Computed values

r²SCAN+rVV10 with dielectric-dependent hybrid r²SCAN band edges predicts that cubic CdS(110) deposited on tetragonal InGaP2(112) [zincblende (110)], coincidence cell 2 (remark: not checked against measurements) has an Ev(film) - Ev(substrate) of -1.24 eV and an Ec(film) - Ec(substrate) of -0.54 eV.